According to HISS, Al on Si's site next to Al on Si's site in 4H-SiC in P63mc (on the quasi-cubic site of Si and the quasi-cubic site of Si, net spin 2 μB at charge 0 and 1 μB at charge -1, in a metastable form at charge -1) (remark: the spin is unsure; this method missed its lab check) has a transition level ε(0/1−) measured from the VBM of 0.12 eV and a transition level ε(0/1−) measured down from the CBM of 3.56 eV.
At the HISS level, the point defect Au_Zn in cubic zinc monosulfide (net spin 2 μB at charge +1 and 1 μB at charge 0) (remark: this method missed its lab check) shows a transition level ε(1+/0) measured from the VBM of 0.36 eV and a transition level ε(1+/0) measured down from the CBM of 3.56 eV.
At the HSE06 level, the (Sc_Hf–Cu_i) defect complex in monoclinic hafnium(IV) oxide (in its lowest form at each charge) (remark: not checked against measurements) shows a transition level ε(2+/1+) measured from the VBM of 0.88 eV, a shift per unit pressure of the (+2/+1) defect level measured from the valence band edge, ET − EV of -4 meV/GPa and a d(EC − ET)/dp, +2/+1 level of 4 meV/GPa.
At the rev-vdW-DF2 level, Si_Se in free-standing monolayer 1T-ZrSe2 (remark: depends on the cell's size; a carrier spreads over the cell; such values missed their lab check) shows a transition level ε(0/2−) measured from the VBM of 0.72 eV, a transition level ε(0/2−) measured down from the CBM of -0.26 eV and a vacuum-referenced (0/-2) charge transition level of -5.04 eV.
According to HSE06, NH2_S defect in free-standing single-layer 2H-WS2 (remark: a charge is only barely stable; such values missed their lab check) has a transition level ε(0/1−) measured from the VBM of 2.22 eV, a transition level ε(0/1−) measured down from the CBM of 0.15 eV and a vacuum-referenced (0/-1) charge transition level of -3.90 eV.
At the r2SCAN with HSE06 band edges level, the point defect Mn_Te in α-tellurium(IV) oxide in P41212 (remark: less sure for a partly filled d or f shell; the host's gap may be too narrow; this method missed its lab check) shows a transition level ε(3+/2+) measured from the VBM of 0.64 eV, a transition level ε(3+/2+) measured down from the CBM of 3.52 eV, a transition level ε(2+/0) measured from the VBM of 0.65 eV, a transition level ε(2+/0) measured down from the CBM of 3.51 eV, a transition level ε(0/1−) measured from the VBM of 1.53 eV and a transition level ε(0/1−) measured down from the CBM of 2.64 eV.
According to HSE06, the adsorbed K atom on suspended single-layer penta-PdSe2 (remark: a charge is only barely stable; such values missed their lab check) has a transition level ε(0/1−) measured from the VBM of 2.17 eV, a transition level ε(0/1−) measured down from the CBM of 0.04 eV and a vacuum-referenced (0/-1) charge transition level of -3.80 eV.
According to HISS, Os on Ge's site in rutile GeO2 in P42/mnm (net spin 3 μB at charge +1 and 2 μB at charge 0) (remark: the spin is unsure; this method missed its lab check) has a transition level ε(1+/0) measured from the VBM of 2.19 eV and a transition level ε(1+/0) measured down from the CBM of 2.85 eV.
According to r2SCAN with HSE06 band edges, Ag on Zr's site in monoclinic ZrO2 in P21/c (remark: less sure for a partly filled d or f shell; the host's gap may be too narrow) has a transition level ε(1+/1−) measured from the VBM of 1.24 eV and a transition level ε(1+/1−) measured down from the CBM of 3.97 eV.
At the HSE06 level, the (C_N–Ca_Al) defect complex in aluminium nitride (in its lowest form at each charge) (remark: its two charges lie on unlike sites or axes; not checked against measurements) shows a transition level ε(0/1−) measured from the VBM of 1.37 eV, a shift per unit pressure of the (0/-1) defect level measured from the valence band edge, ET − EV of 9 meV/GPa and a d(EC − ET)/dp, 0/-1 level of 35 meV/GPa.
At the DD-r2SCAN level, the (As_Si–C_O) defect complex in alpha-quartz silicon(IV) oxide in P3221 (net spin 0 μB at charge -1 and 1 μB at charge -2, in a metastable form at charge -1) (remark: it has rearranged away from the named sites; one charge is never the lowest (negative U); the pair isn't bound at some charges) shows a transition level ε(1−/2−) measured from the VBM of 8.97 eV and a transition level ε(1−/2−) measured down from the CBM of 1.61 eV.
According to HSE06, the point defect W_Al in GaAl3P4 in P-43m (an ordered alloy) (remark: spin-orbit coupling matters here, and is left out; less sure for a partly filled d or f shell) has a transition level ε(1+/0) measured from the VBM of 1.42 eV, a transition level ε(1+/0) measured down from the CBM of 0.89 eV, a transition level ε(0/1−) measured from the VBM of 2.14 eV and a transition level ε(0/1−) measured down from the CBM of 0.16 eV.